PET-OMAD-S (machine-learned potential) gives a neutral bismuth self-interstitial (Bi_i) in BiAuAs (space group P2_13) (24-atom cell, from the pure elements) a defect formation enthalpy ΔHf of 2.6 eV.
PBEsol predicts that cadmium on the titanium site (CdTi) in hexagonal titanium diboride (1 in 8) has an energy of substitution of 6.9 eV.
r2SCAN gives the (100) surface of ScIn3AlN5 (space group Imm2) (3.4 Å film) a computed direct gap Eg,dir of 1.344 eV.
WC gives the (010) facet of dibarium silicide (space group Pnma) (7.9 Å film) a VBM depth below vacuum of 1.0 eV.
HISS gives a neutral sulfur-on-lead antisite defect (SPb) (next to 6 Se) in Pb6SSe4Te (space group P1) (36-atom cell) a computed widest gap in the density of states around EF of 0.358 eV, a computed HOMO-LUMO energy gap ΔEHL of 0.277 eV, a net spin magnetic moment per cell of 2 μB and a max. atomic spin moment ms of 0.693 μB.
BLYP predicts that silver on the nickel site (AgNi) in BiNiAu (space group F-43m) (1 in 8) has a DOS within ~0.4 eV of EF of 0.491 states/eV per atom.
SevenNet-0 (machine-learned potential) gives a neutral Ni-on-Si antisite (9-fold site) in Hf2ZrNi4Si4 (space group C2/m) (33-atom cell, from the pure elements) a defect formation enthalpy ΔHf of 1.1 eV.
r2SCAN gives a neutral vacant tin site (VSn) in SnIr2U2 (space group P4/mbm) (30-atom cell) a DOS within ~0.4 eV of EF of 1.308 states/eV per atom, a DOS spin polarization near EF of 52.96 % and a max. atomic spin moment ms of 1.812 μB.